We ran r2SCAN+rVV10 on sphalerite-structure Al$_{0.75}$Sc$_{0.25}$N:(Zn,Hf) with 8.33 at.% Zn and 8.33 at.% Hf relative to all cations (σ = 0, single SQS configuration, Al$_{28}$Sc$_{12}$Hf$_4$Zn$_4$N$_{48}$) (remark: not checked against measurements) and found that its relative energy with respect to the wurtzite phase is 103.1 meV per formula unit.
We ran r2SCAN+rVV10 on sphalerite-structure AlN:(Sr,Ti) with 4.17 at.% Sr and 4.17 at.% Ti relative to all cations (σ = 0, single SQS configuration, Al$_{44}$Sr$_2$Ti$_2$N$_{48}$) (remark: not checked against measurements) and found that its relative energy with respect to the wurtzite phase is 71.1 meV per formula unit.
When layered hexagonal Al$_{0.75}$Sc$_{0.25}$N alloyed with Zn and Hf (2.08% and 2.08% of the cation sublattice, respectively), flat layers imposed (σ = 0, single SQS configuration, Al$_{34}$Sc$_{12}$HfZnN$_{48}$) is calculated with GGA-PBEsol (remark: not checked against measurements), the relative energy with respect to the wurtzite phase is 73.3 meV per formula unit.
When zinc blende Al0.75Sc0.25N with Zn on 8.33% of the cation sites and Zr on 8.33% of the cation sites (stress-free, one quasi-random Al28Sc12Zr4Zn4N48 cell) is calculated with HSE06 on r2SCAN+rVV10 geometries (remark: not checked against measurements), the relative energy with respect to the wurtzite phase is 110.0 meV per formula unit.
We ran r²SCAN on layered hexagonal Al$_{0.67}$Sc$_{0.33}$N alloyed with Ca and Ti (2.08% and 2.08% of the cation sublattice, respectively), flat layers imposed (σ = 0, single SQS configuration, Al$_{30}$Sc$_{16}$TiCaN$_{48}$) (remark: not checked against measurements) and found that its relative energy with respect to the wurtzite phase is 76.7 meV per formula unit.
When sphalerite-structure AlN:(Mg,Ge) with 16.7 at.% Mg and 16.7 at.% Ge relative to all cations (σ = 0, single SQS configuration, Al$_{32}$Mg$_8$Ge$_8$N$_{48}$) is calculated with r2SCAN+rVV10 (remark: not checked against measurements), the relative energy with respect to the wurtzite phase is 21.3 meV per formula unit.
We ran DFT-LDA on a zb-AlN supercell with Ca substituted at 12.5% of the cation positions and 4.17% of the N positions emptied to compensate (σ = 0, single SQS configuration, Al$_{42}$Ca$_6$N$_{46}$) (remark: not checked against measurements) and found that its relative energy with respect to the wurtzite phase is 108.0 meV per formula unit.
We ran HSE06 on r2SCAN+rVV10 geometries on anion-site P-doped (2.08%) layered hexagonal GaN, constrained flat (no external stress, supercell composition Ga$_{48}$PN$_{47}$) (remark: not checked against measurements) and found that its relative energy with respect to the wurtzite phase is 492.3 meV per formula unit.
When layered hexagonal AlN alloyed with Be and Ge (4.17% and 4.17% of the cation sublattice, respectively), flat layers imposed (σ = 0, single SQS configuration, Al$_{44}$Be$_2$Ge$_2$N$_{48}$) is calculated with r2SCAN+rVV10 (remark: not checked against measurements), the relative energy with respect to the wurtzite phase is 246.4 meV per formula unit.
We ran GGA-PBEsol on layered hexagonal GaN alloyed with Zn and Ge (8.33% and 8.33% of the cation sublattice, respectively), flat layers imposed (σ = 0, single SQS configuration, Ga$_{40}$Zn$_4$Ge$_4$N$_{48}$) (remark: not checked against measurements) and found that its relative energy with respect to the wurtzite phase is 431.2 meV per formula unit.
When layered hexagonal (held flat) GaN with Li on 16.7% of the cation sites and Ta on 16.7% of the cation sites (stress-free, one quasi-random Ga32Li8Ta8N48 cell) is calculated with HSE06 on r2SCAN+rVV10 geometries (remark: not checked against measurements), the relative energy with respect to the wurtzite phase is 168.1 meV per formula unit.
When layered hexagonal (held flat) BeO with Mg on 4.17% of the cation sites (stress-free, one quasi-random Be46Mg2O48 cell) is calculated with GGA-PBEsol (remark: not checked against measurements), the relative energy with respect to the wurtzite phase is 288.8 meV per formula unit.
When layered hexagonal (held flat) AlN with Mg on 25% of the cation sites and V on 12.5% of the cation sites (stress-free, one quasi-random Al30Mg12V6N48 cell) is calculated with r²SCAN (remark: not checked against measurements), the relative energy with respect to the wurtzite phase is 77.6 meV per formula unit.
When layered hexagonal GaN alloyed with Sr and Si (8.33% and 8.33% of the cation sublattice, respectively), flat layers imposed (σ = 0, single SQS configuration, Ga$_{40}$Sr$_4$Si$_4$N$_{48}$) is calculated with HSE06 on r2SCAN+rVV10 geometries (remark: not checked against measurements), the relative energy with respect to the wurtzite phase is 462.1 meV per formula unit.
When (Mg, Ge)-codoped AlN in the rocksalt structure (12.5% and 12.5% of cation sites, respectively) (σ = 0, single SQS configuration, Al$_{36}$Mg$_6$Ge$_6$N$_{48}$) is calculated with DFT-LDA (remark: the same calculation in r2SCAN+rVV10 missed its lab check), the relative energy with respect to the wurtzite phase is 218.6 meV per formula unit.
When ZB ZnO containing aluminum dopants on 4.17% of cation sites and compensating cation vacancies at a site fraction of 2.08% (σ = 0, single SQS configuration, Zn$_{45}$Al$_2$O$_{48}$) is calculated with GGA-PBEsol (remark: not checked against measurements), the relative energy with respect to the wurtzite phase is 14.7 meV per formula unit.
We ran r2SCAN+rVV10 on (Ca, Si)-codoped Al$_{0.67}$Sc$_{0.33}$N in the rocksalt structure (2.08% and 2.08% of cation sites, respectively) (σ = 0, single SQS configuration, Al$_{30}$Sc$_{16}$SiCaN$_{48}$) (remark: this method missed its lab check) and found that its relative energy with respect to the wurtzite phase is 126.7 meV per formula unit.
We ran HSE06 on r2SCAN+rVV10 geometries on ZB ZnO containing lanthanum dopants on 12.5% of cation sites and compensating cation vacancies at a site fraction of 6.25% (σ = 0, single SQS configuration, Zn$_{39}$La$_6$O$_{48}$) (remark: not checked against measurements) and found that its relative energy with respect to the wurtzite phase is 32.4 meV per formula unit.
We ran GGA-PBEsol on cation-deficient rocksalt Zn$_{0.67}$Mg$_{0.33}$O with 4.17% Ce and 4.17% compensating vacancies on the cation sublattice (σ = 0, single SQS configuration, Zn$_{28}$Mg$_{16}$Ce$_2$O$_{48}$) (remark: the same calculation in r2SCAN+rVV10 missed its lab check) and found that its relative energy with respect to the wurtzite phase is 25.7 meV per formula unit.
When (Li, Y)-codoped ZnO in the rocksalt structure (8.33% and 8.33% of cation sites, respectively) (σ = 0, single SQS configuration, Zn$_{40}$Li$_4$Y$_4$O$_{48}$) is calculated with HSE06 on r2SCAN+rVV10 geometries (remark: the same calculation in r2SCAN+rVV10 missed its lab check), the relative energy with respect to the wurtzite phase is 156.2 meV per formula unit.
We ran r2SCAN+rVV10 on layered hexagonal ZnO alloyed with Na and In (8.33% and 8.33% of the cation sublattice, respectively), flat layers imposed (σ = 0, single SQS configuration, Zn$_{40}$Na$_4$In$_4$O$_{48}$) (remark: not checked against measurements) and found that its relative energy with respect to the wurtzite phase is 58.3 meV per formula unit.
When (Ca, Si)-codoped Al$_{0.75}$Sc$_{0.25}$N in the rocksalt structure (2.08% and 2.08% of cation sites, respectively) (σ = 0, single SQS configuration, Al$_{34}$Sc$_{12}$SiCaN$_{48}$) is calculated with DFT-LDA (remark: the same calculation in r2SCAN+rVV10 missed its lab check), the relative energy with respect to the wurtzite phase is 76.2 meV per formula unit.
When layered hexagonal GaN alloyed with Ca and Nb (8.33% and 4.17% of the cation sublattice, respectively), flat layers imposed (σ = 0, single SQS configuration, Ga$_{42}$Ca$_4$Nb$_2$N$_{48}$) is calculated with r2SCAN+rVV10 (remark: not checked against measurements), the relative energy with respect to the wurtzite phase is 373.2 meV per formula unit.
We ran HSE06 on r2SCAN+rVV10 geometries on sphalerite-structure GaN:(Mg,Mo) with 12.5 at.% Mg and 4.17 at.% Mo relative to all cations (σ = 0, single SQS configuration, Ga$_{40}$Mg$_6$Mo$_2$N$_{48}$) (remark: not checked against measurements) and found that its relative energy with respect to the wurtzite phase is 22.6 meV per formula unit.
We ran r2SCAN+rVV10 on vacancy-compensated In-doped Zn$_{0.67}$Mg$_{0.33}$O in the layered hexagonal phase, kept flat, with 12.5% In and 6.25% vacancies per cation site (σ = 0, single SQS configuration, Zn$_{23}$Mg$_{16}$In$_6$O$_{48}$) (remark: not checked against measurements) and found that its relative energy with respect to the wurtzite phase is -8.1 meV per formula unit.
We ran HSE06 on r2SCAN+rVV10 geometries on vacancy-compensated Ge-doped ZnO in the layered hexagonal phase, kept flat, with 4.17% Ge and 4.17% vacancies per cation site (σ = 0, single SQS configuration, Zn$_{44}$Ge$_2$O$_{48}$) (remark: not checked against measurements) and found that its relative energy with respect to the wurtzite phase is 102.7 meV per formula unit.
When layered hexagonal (held flat) AlN with Be on 25% of the cation sites and Ge on 25% of the cation sites (stress-free, one quasi-random Al24Be12Ge12N48 cell) is calculated with r²SCAN (remark: not checked against measurements), the relative energy with respect to the wurtzite phase is 381.7 meV per formula unit.
When (Sr, Hf)-codoped GaN in the rocksalt structure (4.17% and 4.17% of cation sites, respectively) (σ = 0, single SQS configuration, Ga$_{44}$Sr$_2$Hf$_2$N$_{48}$) is calculated with r²SCAN (remark: the same calculation in r2SCAN+rVV10 missed its lab check), the relative energy with respect to the wurtzite phase is 817.0 meV per formula unit.
We ran HSE06 on r2SCAN+rVV10 geometries on rock salt ZnO with Sn on 4.17% of the cation sites and compensating vacancies on 4.17% of the cation sites (stress-free, one quasi-random Zn44Sn2O48 cell) (remark: the same calculation in r2SCAN+rVV10 missed its lab check) and found that its relative energy with respect to the wurtzite phase is 174.4 meV per formula unit.
We ran r2SCAN+rVV10 on layered hexagonal GaN alloyed with Zn and W (25% and 8.33% of the cation sublattice, respectively), flat layers imposed (σ = 0, single SQS configuration, Ga$_{32}$Zn$_{12}$W$_4$N$_{48}$) (remark: not checked against measurements; a structure has almost no gap, so the k-mesh may be too coarse) and found that its relative energy with respect to the wurtzite phase is 339.2 meV per formula unit.
When ZnO:Ca (16.7 cat%), layered hexagonal structure with the layers fixed flat (σ = 0, single SQS configuration, Zn$_{40}$Ca$_8$O$_{48}$) is calculated with HSE06 on r2SCAN+rVV10 geometries (remark: not checked against measurements), the relative energy with respect to the wurtzite phase is 103.9 meV per formula unit.
We ran HSE06 on r2SCAN+rVV10 geometries on layered hexagonal GaN alloyed with Li and Nb (16.7% and 16.7% of the cation sublattice, respectively), flat layers imposed (σ = 0, single SQS configuration, Ga$_{32}$Li$_8$Nb$_8$N$_{48}$) (remark: not checked against measurements; a structure has almost no gap, so the k-mesh may be too coarse) and found that its relative energy with respect to the wurtzite phase is 171.3 meV per formula unit.